Compound & Case & Method & Remark & Result \\
\hline
bare Cu(111) & ordered monolayer of the phosphonic acid C12H27O3P (R-PO(OH)2 → RPO3H* + ½ H2, R = dodecyl), 3.64 molecules per nm², 1 per cell & BEEF-vdW on rev-vdW-DF2 geometries & not checked against measurements & SAM formation energy per molecule vs the unfunctionalized surface and gas-phase precursor (negative if exothermic) -1.49 eV; work function of the unfunctionalized surface 4.99 eV \\
bare (111)-oriented rhodium surface & ordered monolayer of the phosphonic acid C12H27O3P (R-PO(OH)2 → RPO3H* + ½ H2, R = dodecyl), 3.22 molecules/nm², 1 per cell & optB88-vdW on rev-vdW-DF2 geometries & not checked against measurements & SAM formation energy per molecule vs the unfunctionalized surface and gas-phase precursor (negative if exothermic) -2.87 eV \\